Simulation summary

The reaction Si-CH3 + NH3 → Si-NH2 + CH4 of one molecule with one Si-CH3 bond in amorphous organosilicate dielectric (SiCOH) containing one -CH3 group per silicon atom (simulated as Si<sub>22</sub>C<sub>22</sub>O<sub>33</sub>H<sub>66</sub>) (at one 1.84 Å bond picked for a low transition state, with the attacked Si bonded to 3 O and 1 C, and the leaving C to 3 H and 1 Si at angles of 111°, 111° and 112° to the bond) was studied in r²SCAN on r²SCAN+rVV10 geometries (remark: the same calculation in r2SCAN+rVV10 missed its lab check on reaction energies; the glass is a bond-switching model), where its reaction energy (relative to the gas-phase molecule and pristine glass, by-product in the gas phase, negative if exothermic) equals -0.81 eV.